HSE06+D3 predicts that the zinc selenide ZnSe has a clamped-ion dielectric permittivity ε(∞) of 6.02. Experimentally, it has an electronic permittivity of 5.9 (cubic).